Calculated properties

Task: estimate the r2SCAN meta-GGA result for Mg6SSeTe4 in P3m1.
Answer: volume 30.4 Å^3/atom